Simulation summary

a Ga DB (N_3 back-bonds) with added H, Si$_{3}$N$_{4}$ on polar GaN, near-interface (at a depth of 0.6 Å in GaN, measured from interface 1 between its Ga face (0001) and Si$_{3}$N$_{4}$) was studied in DFT-r2SCAN (remark: one site in one model; this method missed its lab check), where its Ga-H bond length, charge state 0 equals 1.613 angstrom, its harmonic-approximation Ga-H stretch wavenumber ν̃ at q = 0 equals 1653 cm-1, its anharmonic Ga–H stretching frequency, charge state 0 equals 1593 cm-1, its harmonic Ga-D stretching-mode wavenumber in the 0 charge state equals 1178 cm-1 and its Ga-D local vibrational mode (LVM) frequency with anharmonic correction, charge state 0 equals 1146 cm-1.